r2SCAN gives ZnBe3Se4 (P-43m, no. 215) a static dielectric constant of 8.1. r2SCAN predicts that FeSi-type OsSi (P2_13, no. 198) has a static dielectric constant of 33.0. r2SCAN gives calcite-type InBO3 a static dielectric constant of 9.4. r2SCAN gives BeAl2S4 (I-42m, no. 121) a static dielectric constant of 7.3. r2SCAN predicts that PtSi2As2 (Pmmn) has a static dielectric constant of 14.3. r2SCAN predicts that CsPbBiS3 (P3m1, no. 156) has a static dielectric constant of 59.6. r2SCAN gives Ca(SCN)2 (P2_1/c, no. 14) a static dielectric constant of 6.1. r2SCAN+rVV10 predicts that NaGaBrCl3 (Cm) has a static dielectric constant of 7.8. r2SCAN+rVV10 gives RbNaSnF6 (Pbcn, no. 60) a static dielectric constant of 6.0. r2SCAN+D4 predicts that HgAsO3 (P-31m) has a static dielectric constant of 11.4. r2SCAN gives NaTbW2O8 (P1, no. 1) a static dielectric constant of 12.6. PBEsol gives La2TaON3 (I4mm) a static dielectric constant of 88.1. r2SCAN+rVV10 gives WMoO6 (R3, no. 146) a static dielectric constant of 27.6. r2SCAN+rVV10 predicts that KSb(PO4)2 (R-3, no. 148) has a static dielectric constant of 6.8. r2SCAN predicts that Zr(SCN)2S (P-1, no. 2) has a static dielectric constant of 21.3. r2SCAN+rVV10 predicts that CsAuP (Cmce, no. 64) has a static dielectric constant of 9.3. r2SCAN+rVV10 gives AgC2N3 (P3_121, no. 152) a static dielectric constant of 7.7. r2SCAN+rVV10 gives SnGeSe2 (Pmc2_1, no. 26) a static dielectric constant of 27.3. r2SCAN predicts that Na2Sn2O3 (P1) has a static dielectric constant of 10.0. r2SCAN gives TlPbSCl (Cmc2_1, no. 36) a static dielectric constant of 40.3. r2SCAN+D4 gives Te2SeO7 (P-1) a static dielectric constant of 10.1. r2SCAN+rVV10 predicts that RbCu3Br4 (I222) has a static dielectric constant of 7.9. HSE06 gives Li4MoO5 (P-1, no. 2) a static dielectric constant of 22.9. r2SCAN predicts that TlNi2S3 (P-3m1, no. 164) has a static dielectric constant of 26.6.